1. H-covered InN(000-1), reaction SiH4(g) + H* → SiH3* + H2(g) (exchange with a surface group; the molecule's H atom bonds to the surface group's H atom, and the rest of the molecule stays on the surface) at a surface N atom, H on three top atoms in four, 1.30 nm² cell: RPBE//r2SCAN+rVV10 (remark: not checked against measurements) binding energy before reaction (negative if bound) 0.24 eV, energy of reaction between isolated reactants and isolated products 0.07 eV, product-complex energy relative to the separated reactants (products adsorbed, not yet desorbed) 0.08 eV, energy cost of desorbing the gaseous product from the surface -0.01 eV
2. amorphous indium gallium zinc oxide with an atomic ratio of In:Ga:Zn = 3:2:1, In atom (bonded to 6 O at 2.10 to 2.25 Å), defect-free, melt-quenched sample 4: r2SCAN with semicore states (remark: such values missed their lab check, which had only other elements; a learned potential made the glass) ¹¹⁵In quadrupolar coupling constant C_Q -186 MHz
3. Ni(CH3NC(CH3)NCH2)(Me-amd) adsorbed on Al-terminated NiAl(100), Me-amd: N,N'-dimethylacetamidinate: rev-vdW-DF2 (remark: some starts fell apart, so it may be short-lived) d(Ni_ads–Al_surf), shortest 2.34 Å, shortest Ni(adsorbate)–Ni(surface) bond length 2.65 Å, d(C_ads–Al_surf), shortest 2.04 Å, d(N_ads–Al_surf), shortest 1.92 Å, max. C-N bond length (adsorbate) 1.52 Å, longest C–C bond in the adsorbed species 1.53 Å
4. one Mo atom adsorbed on two Ru monolayers grown pseudomorphically on Pt(111): r2SCAN+rVV10 (remark: the program warned about an electronic state; the added element's arrangement is assumed) minimum adatom–Ru distance in the ground-state adsorption geometry 2.35 Å, height above the topmost atom of the clean surface at the most stable adsorption site 1.57 Å, net atomic charge from Bader analysis at the most stable site 0.47 e, Hirshfeld spin moment (absolute value) of the adsorbed atom at its global-minimum adsorption site 0.00 Bohr magnetons
5. α-Al$_2$O$_3$, Ge-O pair (Ge$_{Al}$–O$_{i}$), lowest formation energy configuration for each q: DD-r2SCAN (remark: not checked against measurements) relaxation volume for q = -3, E$_F$ at the VBM 24.5 Å3, relaxation volume of the defect with charge -3, electron chemical potential at the CBM 0.3 Å3, formation energy shift per percent of tensile biaxial (001) strain, q = -3, at E$_F$ = E$_V$ -998 meV/%, rate of change of the formation energy with uniaxial-stress tensile strain along [100], q = -3, Fermi energy at the valence band edge, lowest value over orientations -390 meV/%, max ∂E$_{form}$/∂ε for [100] uniaxial stress, tension positive, maximum taken over orientations, charge state q = -3, ε$_F$ = VBM -321 meV/%
6. transition state for inward diffusion of H at Ti$_5$Si$_3$(0001) with mixed Si/Ti termination, adsorbed hydrogen at 10.4 atoms per nm² (5 per cell), only the most loosely bound atom going subsurface, between its most favorable sites on the surface and at most 2.15 Å below it: rev-vdW-DF2 (remark: the highest saddle may be that of a move along the surface; the saddle leads to a state with another adatom moved) Δr$_{max}$ of the host atoms (due to all H in the cell) 0.21 Å, host-lattice strain energy per cell due to all H atoms 0.33 eV
7. bare θ-TaN(0001), ending in Ta, surface Ta atom (bonded to 3 N, and to O of the adsorbate; level with the adsorbate-free surface's top heavy atom; one of 6 alike) beside reacted RuO4 (split into Ru (on Ta) and 4 × O (on Ta)), adsorbed at a surface density of 1.12 × 10¹⁴ per cm²: RPBE ΔSCF on r2SCAN+rVV10 geometries (remark: its lab check passed, but had no case like this; the surface is metastable, as it has a lower form; other products may be lower) Ta 4f7/2 CLS relative to the substrate component -0.39 eV
8. Al$_3$Ti (space group I4/mmm), vacancy-mediated migration of Mo, starting from Mo_Al + V_Al, lowest-energy pair with Mo moved to the Ti site: optB86b-vdW on r2SCAN geometries (remark: the same calculation in r2SCAN missed its lab check; a lower, disordered structure isn't counted; an upper bound) activation energy of diffusion at a fixed vacancy concentration 0.82 eV
9. bare Al(111), band of the skeletal bend at C bonded to Mo and O (mixed with the skeletal bend at Mo bonded to three Al and five C; the 4th highest in wavenumber of 4 such; one mode per cell) at the reacting site after the step Mo(CO)6 → Mo(CO)5* + CO*, 1.1 nm² cell: rev-vdW-DF2 (remark: such values missed their lab check in r2SCAN+rVV10; the product may have lower forms) harmonic wavenumber 328 cm⁻¹
10. cluster of 4 iron atoms on a bare (10$\bar{1}$0)-oriented wurtzite ZnO substrate, unreacted with the surface: HSE06+D3(BJ)//r2SCAN+rVV10 (remark: the same calculation in r2SCAN+rVV10 missed its lab check; the program warned about an electronic state; the flat form isn't level) E(heaped or upright) − E(flat-lying) 0.64 eV
11. a single Au adatom on monolayer 1T-PtS2: DFT-PBEsol (remark: the same calculation in r2SCAN+rVV10 missed its lab check on metal adatoms) ΔE$_{ads}$ from the free atom (negative = exothermic) -1.526 eV
12. monoclinic (P21/c) ZrO2 with V on 12.5% of the cation sites and N on 6.25% of the anion sites, stress-free, one quasi-random Zr28V4O60N4 cell: r2SCAN+rVV10 (remark: not checked against measurements; the polar phase is strongly distorted; a more distorted form of the stress-free polar phase is lower) energy referenced to the polar Pca21 structure -19.2 meV per formula unit
13. baddeleyite (O$_2$Zr), Cl-Si pair (Cl$_{O}$–Si$_{Zr}$), lowest formation energy configuration for each q: DD-r2SCAN (remark: not checked against measurements) relaxation volume for q = +1, E$_F$ at the VBM 4.6 Å3, relaxation volume of the defect with charge +1, electron chemical potential at the CBM 4.9 Å3, formation energy shift per percent of tensile biaxial (001) strain, q = +1, at E$_F$ = E$_V$ 160 meV/%, ∂E$_{form}$/∂ε for [100] uniaxial loading with free lateral relaxation, tensile strain positive, charge +1, Fermi energy at the VBM 24 meV/%
14. amorphous SiO$_2$ with 4.1 F atoms/nm², surface O atom (bonded to 2 Si, and to Hf of the adsorbate; 0.5 Å below the adsorbate-free surface's top heavy atom) beside intact adsorbed Hf(NEtMe)4, adsorbed at a surface density of 0.69 × 10¹⁴ per cm²: r2SCAN ΔSCF on r2SCAN+rVV10 geometries (remark: its lab check passed, but had no case like this; one small patch, and a learned potential made the glass; the surface is metastable, as it has a lower form) BE(O 1s) relative to E$_{vac}$ of the surface prior to adsorption (single-line experimental calibration) 538.09 eV, O 1s CLS relative to the substrate component -0.72 eV, initial-state component of the O 1s binding energy shift with respect to the substrate line -0.17 eV, final-state relaxation term in BE(O 1s) − BE(substrate O 1s) -0.55 eV
15. wurtzite GaN (space group P6$_3$mc), Al-Ca pair (Al$_{Ga}$–Ca$_{Ga}$), charge +1, spin 1, about C1 symmetry, nucleus: Al with 4 N at 1.85 to 1.91 Å, part of the defect, 4.0 Å from the atom with the most spin: DD-PBE0 on HSE06 geometries (remark: the isotropic part lacks core polarization) a$_{iso}$(²⁷Al) -1.44 MHz, b(²⁷Al) = (A$_∥$ − A$_{iso}$)/2 0.20 MHz
16. surface reaction HCOOH_ads → HCOO_ads + H_ads on Ir(111) with 2.9 × 10¹⁴ cm⁻² of preadsorbed PF$_3$, surface cell area 1.03 nm²: r2SCAN+rVV10//rev-vdW-DF2 (remark: not checked against measurements) energy change of the surface reaction, each species adsorbed on its own -0.72 eV